Computed values

| Formula | Space group | System | Functional | Remark | Result |
|---|---|---|---|---|---|
| Sn2PtSe6 | C2/m | P substituting for Se (next to 1 Pt and 2 Sn), 1 in 18 | rVV10 | - | energy of substitution 0.99 eV |
| Y3NiIn3Sn2 | P-62m | - | SevenNet-0 (machine-learned potential) | - | atomic volume 24.3 Å^3/atom |
| Li4SrAs2 | R-3m | Si at the As position (Si_As), 1 in 14 | BLYP+D3 | doubtful | total spin moment per cell 0.218 μ_B; highest spin magnetic moment among all atomic sites 0.074 μ_B |
| WRu3 | I4/mmm | (100) face, 7.6 Å film | HSE06 | - | electron work function 4.68 eV |
| Ti3TaMn2 | P4/mmm | - | PBEsol | - | frequency of the lowest Γ-point optical mode (negative values denote imaginary frequencies) 57.88 cm^-1 |
| NaLiTa2S4 | P-3m1 | - | r2SCAN | - | atomic volume 16.7 Å^3/atom |
| Ta5Ti3C8 | C2/m | neutral C vacancy (site 3 of 3), 32-atom cell | vdW-DF3-opt1 | - | density of states within about 0.4 eV of the Fermi energy 0.309 states/eV per atom |
| Y2NiAs2 | P63/mmc | (11-20) surface, 8.1 Å film | LDA | doubtful: it includes the strain energy of another functional's geometry | surface energy γ 1.61 J/m^2 |
| ScHf2Zn9 | - | (100) thin film, about 8 Å thick (on the ordered crystal's own axes) | HISS | - | electron work function 4.08 eV |
| Cd5STeSe3 | Cm | - | PET-MAD-S 1.6 (machine-learned potential) | - | atomic volume 23.5 Å^3/atom |
| AgZn2AlS4 | I-42m | Au at the Zn position (Au_Zn), 1 in 8 | MACE-MPA-0+D3(BJ) (machine-learned potential) | - | energy of substitution 2.26 eV |
| MnAlSi | P4/nmm | (001) face, 17.1 Å film | v2-sregTM | - | density of states within about 0.2 eV of the Fermi energy 0.372 states/eV per atom; spin polarization around the Fermi energy -19.57 %; highest spin magnetic moment among all atomic sites 1.824 μ_B |
| WMoIrRh | Pmmm | neutral vacancy on the Ir sublattice (V_Ir), 32-atom cell | HSEsol | - | density of states within about 0.4 eV of the Fermi energy 0.477 states/eV per atom |
| MgY2O4 | Imma | Zr at the Y position (Zr_Y) (6-fold site), 1 in 8 | HSE12 | - | computed maximum bandgap in the neighbourhood of the Fermi energy 5.459 eV; computed occupied-unoccupied gap 0.000 eV |
| ScHf4Rh5 | P4/mmm | (110) surface, 4.6 Å film | PBEsol | - | surface energy γ 1.67 J/m^2 |
| Ti6RhCu | I4/mmm | (100) surface, 10.6 Å film | PBEsol | - | computed bandgap energy 0.00 eV |
| Sn3PtS3Se5 | P3m1 | Bi at the Pt position (Bi_Pt), 1 in 4 | r²SCAN+rVV10 | - | energy of substitution 1.05 eV |
| Ba2BiNbO6 | C2/m | (010) surface, 6.0 Å film | LDA | - | E_vac − E_CBM 2.16 eV |
| LaRuIn4 | Pmma | - | PET-OMat-S (machine-learned potential) | - | frequency of the lowest Γ-point optical mode (negative values denote imaginary frequencies) 50.56 cm^-1 |
| TiIrPdCu | F-43m | (110) face, 6.4 Å film | r²SCAN+SOC | - | density of states within about 0.2 eV of the Fermi energy 0.500 states/eV per atom |
| RuZn4 | I4/m | - | PBEsol | - | second-order elastic constant C33 158.4 GPa; second-order elastic constant C44 101.2 GPa; ν (Hill average) 0.340; polycrystalline longitudinal sound velocity 4.788 km s⁻¹; vt (polycrystal) 2.357 km s⁻¹; Debye temperature from elastic constants 331.2 K |
| SrCu2GeS4 | P3221 | neutral S vacancy (site 1 of 2), 24-atom cell, from the pure elements | r2SCAN | - | E_f 2.20 eV |
| MoCoGe4 | Pmc21 | - | PET-OMat-S (machine-learned potential) | - | atomic volume 15.3 Å^3/atom |
| CuInGa3 | P21/m | (010) face, 7.8 Å film | HSE06 | doubtful: it includes the strain energy of another functional's geometry | surface energy γ 0.67 J/m^2 |
| La3Ag2Zn | P4/mmm | (110) face, 10.6 Å film | PBEsol | - | electron work function 2.87 eV |
| TaVSi | Pnma | (001) face, 3.9 Å film | r²SCAN+SOC | - | electron work function 4.56 eV |
| In6AlAs5Sb2 | P1 | neutral In interstitial, 28-atom cell | PBEsol+D3 | - | computed occupied-unoccupied gap 0.000 eV |
| In6AlPAs6 | Imm2 | neutral P interstitial, 28-atom cell | HSE06 | - | computed occupied-unoccupied gap 0.000 eV |
| InB5P3As3 | Cm | neutral vacancy on the B sublattice (V_B) (site 2 of 5), 36-atom cell, from the pure elements | HSE06 | doubtful: it includes the strain energy of another functional's geometry | E_f 0.22 eV |
| WSn3S5Se3 | Cm | P at the S position (P_S) (site 1 of 3), 1 in 10 | r2SCAN | - | density of states within about 0.4 eV of the Fermi energy 0.314 states/eV per atom |
| RuPt3 | P4/mmm | (110) face, 9.7 Å film | r2SCAN | - | ⟨dNN⟩ 2.642 Å; z_max − z_min of the slab's atomic positions 7.713 Å; shortest interatomic contact 2.559 Å |
| CuIn3 | P21/m | (010) surface, 11.8 Å film | r2SCAN | - | surface energy γ 0.64 J/m^2 |